Calculated properties

a shorted capacitor of wurtzite Al0.67Sc0.33N (0001) between Al(111) electrodes, 8 cation planes thick, ordered alloy with zigzag chains of the rarer cation, fcc Al strained to fit the film, abrupt single-domain model, with 2/3 N added for each outermost cation at its top interface, polarized toward the top interface by PBEsol on r2SCAN+rVV10 geometries (remark: not checked against measurements; an electrode reconstructed) → electric field in the film perpendicular to the interfaces (positive in the polarisation direction) 0.1 MV/cm
an O vacancy near the interface of amorphous ZrO2 on amorphous Al2O3, 1.7 Å into the amorphous ZrO2 from interface 2, at a site bonded to 1 Al + 2 Zr by HISS (remark: one site in one model; the glass itself may hold the carrier; includes a wider rearrangement of the stack; the carrier is trapped on other atoms nearby; not converged with the cell's size; the same calculation in HSE06 missed its lab check) → (+1/0) charge transition level above the a-ZrO2 VBM 5.60 eV
GaSb, C_Ga defect by DD-RSH-CAM (remark: this method missed its lab check) → lowest stable defect charge state -1 e
Nb_W in a-W2N, average over sites by DFT (r2SCAN) (remark: not checked against measurements; a learned potential made the glass; some hops end in hardly any well; sites were chosen for an easy hop of the host's atom) → barrier to jump into a neighbouring W vacancy 1.12 eV, relative activation energy for vacancy hopping vs W (barrier difference less binding) -0.84 eV